Computed values

Within DSH, rhombohedral InAlS3 [No. 161] is found to have a calculated direct band gap of 2.926 eV.
wakefieldite (YVO4) was studied in DFT (PBEsol), where its calculated direct band gap equals 2.916 eV. Measurements on YVO4 (I41/amd) find an optical gap of 4.0 eV (approximate absorption edge).